Simulation summary

Crystal  Symmetry  System  Functional  Result
Ba2SrHf2O7  I4/mmm  neutral Hf vacancy, 24-atom cell  r2SCAN+D3(BJ)-ATM  calculated largest E$_g$ near the Fermi energy 3.300 eV; calculated energy gap between occupied and unoccupied states 0.000 eV
Ti$_6$Bi$_2$P (10-10)  P-62m, no. 189  12.5 Å thick film  r2SCAN+D3(BJ)  E$_{vac}$ − E$_F$ 3.97 eV